Simulation summary

Q: What does transition-state theory on r2SCAN+rVV10 give for the reaction O-Hf(NEt2)3* + H → O-Hf(NEt2)2* + HNEt2 (ligand's removal by a hydrogen atom; following O-H* + Hf(NEt2)4 → O-Hf(NEt2)3* + HNEt2; the grafted Hf is bonded to one O and one OH of the surface) on alpha-cristobalite SiO₂ (101) surface, single silanol coverage 4.9 /nm² (1.63 nm² supercell) (remark: not checked against measurements; a lower path may exist)?
A: The log10 of the rate of crossing the barrier in s⁻¹ (from the gas at 1 Torr, per free site, 100 °C) is 1.1, the log10 of the rate of crossing the barrier in s⁻¹ (from the gas at 1 Torr, per free site, 200 °C) is 1.9, the log10 of the rate of crossing the barrier in s⁻¹ (from the gas at 1 Torr, per free site, 300 °C) is 2.5, the log10 of the rate of crossing the barrier in s⁻¹ (from the gas at 1 Torr, per free site, 400 °C) is 2.9 and the log10 of the rate constant of crossing the barrier in s⁻¹ (from the start of the path, 100 °C) is 5.7.